Calculated properties

Within SOGGA, Fe6 Ge4 Zr1 in R-3m, No. 166 (remark: not the ground state) is found to have a total magnetic moment per atom of 1.22 μB/atom. Within HSE06+D3(BJ), a sheet of VSnPtSe6 in Cm (1 layer) is found to have a total magnetic moment per atom of 0.11 μB/atom. Co4 Ga1 Mn2 V1 in Amm2, No. 38 was studied in PBEsol (remark: doubtful: it relaxed to a cell whose proportions differ from the given one's by over 8%), where its total magnetic moment per atom equals 1.24 μB/atom. Br2 Cl4 Cs1 K1 Mn1 in I-4m2, No. 119 was studied in LDA, where its total magnetic moment per atom equals 0.33 μB/atom. Within HSE06, CrPS4 in C2/m is found to have a total magnetic moment per atom of 0.50 μB/atom. The (100) surface plane of As1 Co2 P1 Sr1 in I4mm, No. 107 (d_slab = 5.7 Å) was studied in rMS-RPBEl, where its total magnetic moment per atom equals 0.25 μB/atom. B2 Ba2 Mn1 O6 in C2/m, No. 12 was studied in r2SCAN+rVV10 (remark: not the ground state), where its total magnetic moment per atom equals 0.45 μB/atom. Within HISS, the (101) surface of MnCo4 in I4/m (8.7 Å film) is found to have a total magnetic moment per atom of 2.33 μB/atom. Within PBEsol, the (110) surface plane of ordered FeGe0.5Si0.5 in P4/mmm, No. 123 (d_slab = 3.9 Å) is found to have a total magnetic moment per atom of 0.70 μB/atom. Within HSE06, the (100) surface of GdIr2Si2 in I4/mmm (6.1 Å film) (remark: not the ground state) is found to have a total magnetic moment per atom of 1.46 μB/atom. Within WC, a (110)-oriented film of Co1 Fe1 (slab thickness of about 8 Å) is found to have a total magnetic moment per atom of 2.21 μB/atom. Within PBEsol, the (100) surface plane of Fe1 Ga2 Ni5 in I4/mmm, No. 139 (d_slab = 3.7 Å) is found to have a total magnetic moment per atom of 0.59 μB/atom. Within HSE06, Mn1 Zn4 Zr1 in F-43m, No. 216 is found to have a total magnetic moment per atom of 0.20 μB/atom. Within PBEsol, B2 Fe2 Pt1 in P4/mbm, No. 127 is found to have a total magnetic moment per atom of 0.77 μB/atom. A (0001)-oriented film of Co1 Cu4 (around 10 Å thick, {111} surface in the parent cubic setting, substitutional Ru on the outermost Cu sites) was studied in HSE03, where its total magnetic moment per atom equals 0.94 μB/atom. Within r2SCAN+rVV10, the (110) surface plane of Mo1 Ni1 O4 in Cmcm, No. 63 (d_slab = 9.4 Å) (remark: doubtful: the run may have ended in a false, metastable or unconverged electronic or spin state) is found to have a total magnetic moment per atom of 0.50 μB/atom.